Simulation summary

- elementary step N₂O(ads) → NO(ads) + N(ads) on Mo(110) at a toluene precoverage of 1.1 nm⁻², supercell area of 1.75 nm²: optB88-vdW//rev-vdW-DF2 (remark: not checked against measurements; an adsorbed state may be short-lived; it may split as it lands) reaction energy relative to isolated adsorbed species, without coadsorbate interactions -2.71 eV
- bixbyite Y₂O₃, Sn at the Y position (Sn_Y), at the Y site with 6 O neighbors (average distance 2.28 Å), spin moment 1 μB in the -2 charge state and 0 μB in the -3 charge state: HSE06 (remark: one charge is never the lowest (negative U); such barriers missed their lab check, and real ones can be far lower) classical barrier to electron trapping by the defect in charge state -2, from configuration-coordinate curves 0.08 eV, nonradiative electron capture barrier in the Marcus approximation, charge state -2 before capture 0.08 eV
- gas-phase silylation Ti(CH3)2Cp2 + Si2H6 → Ti(SiH3)(CH3)Cp2 + SiH3CH3: PBE0-D3(BJ)//ωB97X-D3(BJ) (remark: not checked against measurements) molar reaction enthalpy Δ_rH at T = 298 K -61.5 kJ/mol
- missing O atom with S added, near the boundary of amorphous Al₂O₃ on amorphous InGaZnO₄, 2.4 Å from interface 1 on the amorphous InGaZnO₄ side: TASK (remark: one site in one model; a metastable level in HSE06; the passivant doesn't stay bonded at the defect; includes a wider rearrangement of the stack; an unsure charge correction; the same calculation in HSE06 missed its lab check) thermodynamic transition level ε(+6/+5) relative to the valence band maximum of amorphous InGaZnO₄ 1.13 eV
- O-vacancy defect in an a-In-Sn-O film composition of In:Sn = 5:1 (atomic), site average: HISS + transition-state theory with r2SCAN prefactors (remark: a learned potential made the glass; not checked against measurements) log10(k/s⁻¹) for the lowest-barrier vacancy jump at 100 °C, q = +2 2.4, log10(k/s⁻¹) for the lowest-barrier vacancy jump at 250 °C, q = +2 5.3, log10(k/s⁻¹) for the lowest-barrier vacancy jump at 400 °C, q = +2 7.0
- a free-standing (110) film of 4 cation layers cut from non-polar orthorhombic (Pbcn) Hf0.5Zr0.5O2, indexed on a 5.0 × 5.7 × 5.2 Å cell, Hf and Zr in alternate planes, with 2 H2O taken up on each face per 39 Å² cell: PBEsol on r2SCAN+rVV10 geometries (remark: not checked against measurements) energy above the monoclinic bulk (space group P21/c), with H₂O referenced to the free molecule at 0 K 129.5 meV per cation, relative energy of the parent bulk polymorph, referenced to bulk monoclinic P21/c 146.6 meV per cation
- Al(EtCp)(CH3)2 adsorbed on Al-terminated NiAl(100): rev-vdW-DF2 (remark: an adsorbate's ring lies on the surface, and has nearly left its metal) adsorption-induced change in zero-point energy -0.09 eV, q_Bader(ads) -2.85 e, work function change upon adsorption at one adsorbate per 1.49 nm² 0.02 eV, highest adsorbate normal-mode frequency (harmonic approximation) 2998 1/cm
- pristine (0001) facet of Co, ordered monolayer of the carboxylic acid C7HF5O2 (R-COOH → RCOO* + ½ H2, R = pentafluorophenyl): optB88-vdW on rev-vdW-DF2 geometries (remark: not checked against measurements; a small difference, which magnifies errors) differential reaction energy per molecule from 2.72 to 3.17 molecules/nm² (negative = favorable) -3.0 eV, differential reaction energy per molecule from 3.17 to 3.81 molecules/nm² (negative = favorable) -2.3 eV
- the reaction CCHCHCHCCHCHC* → CHCHCHC* + CCHCHC* on Rh(111) precovered with 6.0 O per nm², 1.01 nm² cell: harmonic transition-state theory on r2SCAN+rVV10//rev-vdW-DF2 (remark: the same calculation in rev-vdW-DF2 missed its lab check on clean surfaces' barriers; the layer rearranges into a higher form than its reference, and a lower one may exist; the slab's lower magnetic state isn't used) log10 k_fwd (s⁻¹) at 200 °C 0.9, log10 k_fwd (s⁻¹) at 300 °C 3.0, log10 k_fwd (s⁻¹) at 400 °C 4.6
- 4H-SiC [P63mc], N on C's site next to Ti on Si's site, 4H polytype, charge 0, spin 1/2, on the hexagonal site of C and the quasi-cubic site of Si, about Cs symmetry, nucleus: N with 3 Si at 1.83 Å and 1 Ti at 2.11 Å, part of the defect, 2.11 Å from the atom with the most spin: HSE06 p-orbital spin population in the atom's PAW sphere -0.001 electrons
- amorphous form of Ga₂O₃, Ga atom (bonded to 4 O; 3.85 Å from the defect) at an O vacancy (charge +2; the missing O was bonded to 3 Ga; nearest metals Ga at 2.1 Å, Ga at 2.2 Å, Ga at 3.0 Å, Ga at 3.1 Å and Ga at 3.3 Å): r2SCAN (remark: such values missed their lab check; a learned potential made the glass) ⁷¹Ga quadrupolar coupling constant C_Q -21.3 MHz, EFG tensor asymmetry 0.23
- vapor-phase ligand metathesis of ReF₆ with SiH(CH₃)₃ giving ReHF₅ and SiF(CH₃)₃: ωB97X-D3(BJ) bond length r(Re–F) (reactant 1, reacting bond) 1.82 Å, MBO of the reacting Re–F bond in reactant 1 1.07, Hirshfeld charge of Re in the first reactant 0.92 e, Si–H bond length (reacting bond, second reactant) 1.49 Å, Mayer bond order of the second reactant's reacting silicon–hydrogen bond 0.94, Hirshfeld charge of the silicon atom in the second reactant 0.36 e
- O-vacancy defect close to the Al₂O₃ (amorphous)/SnO(001) heterointerface, depth 2.8 Å in SnO from interface 2, 4 Sn nearest neighbours: TASK (remark: one site in one model; not converged with the cell's size; the same calculation in HSE06 missed its lab check) U_eff (q = +1) 0.07 eV
- indium zinc oxide (amorphous, 1 In per 2 Zn), O atom (bonded to 1 In and 3 Zn; 2.98 Å from the defect) at an O vacancy holding one H (charge +1; as H on metal; the missing O was bonded to 2 In and 2 Zn; nearest metals Zn at 2.0 Å, In at 2.1 Å, Zn at 2.1 Å, In at 2.5 Å and Zn at 2.9 Å): r2SCAN (remark: such values missed their lab check; a learned potential made the glass) electric quadrupole coupling constant C_Q of the O-17 nucleus 3.48 MHz, EFG tensor asymmetry 0.09
- gallium zinc oxide (amorphous, 2 Ga per 1 Zn), Ga atom (neighbours O at 1.82, 1.86 and 1.87 Å; nearest metal Ga at 2.80 Å; 1.78 Å from the defect) at an O vacancy with one H 3.6 Å away (charge 0; as H on metal; the missing O was bonded to 2 Ga and 1 Zn; the metals nearest to the vacant site are Ga at 1.6 Å, Ga at 1.8 Å, Zn at 2.1 Å, Ga at 3.2 Å and Ga at 3.3 Å): HSE06 on r2SCAN geometries (remark: not checked against measurements; a learned potential made the glass; this method's Ga and In couplings were 30 to 70% too small in two measured radicals; the isotropic part lacks core polarization; this form is never the stable one in HSE06) ⁶⁹Ga isotropic hyperfine coupling constant 805 MHz, smallest-magnitude principal value of the ⁶⁹Ga hyperfine tensor 750 MHz, ⁶⁹Ga hyperfine principal value (intermediate in magnitude) 751 MHz, largest-magnitude principal value of the ⁶⁹Ga hyperfine tensor 913 MHz
- a-In–Ga–Zn–O with cation ratio In:Ga:Zn = 1:3:2, O atom (bonded to 3 Ga; 2.72 Å from the defect) at an O vacancy holding two H (charge +2; as one H on metal and a hydroxyl; the missing O was bonded to 1 Ga and 3 Zn; nearest metals Zn at 1.8 Å, Zn at 1.9 Å, Ga at 2.2 Å, Zn at 2.9 Å and Ga at 3.3 Å): HSE06 on r2SCAN geometries (remark: such values missed their lab check; a learned potential made the glass) electric quadrupole coupling constant C_Q of the O-17 nucleus 4.59 MHz
- GaN (gallium nitride), In–vacancy complex (In_Ga–V_N), charge +2, spin 1/2, about Cs symmetry, nucleus: Ga with 4 N at 1.92 to 1.99 Å, 6.33 Å from the atom with the most spin, mean of 2 alike: DD-PBE0 on HSE06 geometries ⁶⁹Ga quadrupole coupling constant 14.7 MHz, N↑ − N↓ in the atom's Voronoi cell 0.002 electrons
- p(2×2)-reconstructed Si(100) slab (initially adsorbate-free, tilted dimers) with HCl added at an areal density of 0.8 nm⁻², recoil ejection of H from the surface, H atom 0.49 Å below the topmost atom, with 1 H-Si bond to the surface, recoil along the outward surface normal, 1.18 nm² cell, 0 K: HSE06 on r2SCAN geometries (remark: the same calculation in r2SCAN missed its lab check on differences between elements' cohesive energies) single-point removal energy of neutral H with no geometry optimization 3.47 eV
- alpha-quartz GeO₂ [P3₁21], Hf–vacancy complex (Hf_Ge–V_Ge), charge -1, spin 1/2, about C1 symmetry, nucleus: O with 1 O at 1.31 Å and 1 Hf at 2.57 Å, part of the defect and with the most spin: r2SCAN on HSE06 geometries (remark: in a test radical the isotropic part was over 25% off the all-electron value) Fermi contact hyperfine coupling a_iso of ¹⁷O -86.5 MHz, anisotropic ¹⁷O hyperfine coupling constant b (A∥ = a + 2b) -112 MHz
- a-In–Ga–Zn–O with cation ratio In:Ga:Zn = 1:2:1, metal with a share of the trapped electrons at an O vacancy (charge 0): HSE06 ΔSCF on r2SCAN geometries (remark: not checked against measurements; a learned potential made the glass; some sites include a lasting rearrangement of the glass) average In 3d chemical shift for indium bonded to 5 O (4 sites, relative to the mean indium binding energy in the defect-free film) -0.61 eV, Zn 2p BE shift vs. the defect-free film's Zn mean (average of 5 Zn sites) -0.08 eV, Zn 2p BE shift vs. the defect-free film's Zn mean (lowest of 5 Zn sites) -0.54 eV, highest Zn 2p core-level shift among 5 Zn sites, relative to the mean Zn 2p binding energy of the defect-free film 0.35 eV, Zn 2p XPS BE shift variability between sites where the probed atom is Zn (1 SD, n = 5) 0.37 eV
- hydroxylated (0001) surface of wurtzite ZnO with 5.6 bridging OH groups per nm², I atom (bonded to Zn of the surface; accepting an H bond from O; one of 2 alike) of reacted SiH2I2 (split into SiH2 (on O) and 2 × I (on Zn)), coverage 0.92 × 10¹⁴ cm⁻²: PBEsol ΔSCF on r2SCAN+rVV10 geometries (remark: not checked against measurements; the slab has an unscreened polarization field; other products may be lower) I 3d5/2 binding energy shift relative to I bonded to Si in gas-phase SiH₂I₂ -4.02 eV
- insertion PtCl₂(CO)₂(g) + GeH₂(g) → Pt(GeH₂Cl)Cl(CO)₂(g): ωB97X-D3(BJ) Δ_rS(298 K, 1 bar) -153.6 J/(mol K), ΔZPE of reaction 13.3 kJ/mol
- antipolar Pbca phase of Hf₀.₅Zr₀.₅O₂ with Ge and Ti substituted on 3.12% and 3.12% of the cation sites, respectively, fully relaxed, single Hf₁₅Zr₁₅GeTiO₆₄ SQS: HSE06 on r2SCAN+rVV10 geometries (remark: not checked against measurements) HOMO offset relative to the polar orthorhombic Pca2_1 phase, with levels aligned at the anions 0.01 eV, conduction-band offset relative to the polar Pca21 phase (anion-aligned) 0.03 eV
- PF₃ adsorbate on RhSi(011) in the MnP structure type (axis setting b < a < c), Si-terminated and precovered with 15.2 Si atoms per nm², supercell area of 1.58 nm²: optB88-vdW//rev-vdW-DF2 (remark: the same calculation in rev-vdW-DF2 missed its lab check on clean surfaces; it binds differently on the clean surface) weakening of adsorption relative to the clean surface (positive if weaker) 0.78 eV